Calculated properties

Q: What does ωB97X-D3(BJ) give for gaseous Ge(NH2)(dmamp) (name: amido(1-dimethylamino-2-methyl-2-propoxo)germanium)?
A: The center-to-ligand d_min(Ge–N) is 1.854 Å, the longest centre–ligand distance r_max(Ge–N) is 2.298 Å, the distance between the germanium and oxygen atoms is 1.849 Å, the nitrogen–germanium–nitrogen angle is 97 deg, the minimum N-Ge-O angle is 81 deg and the widest N–Ge–O angle is 93 deg.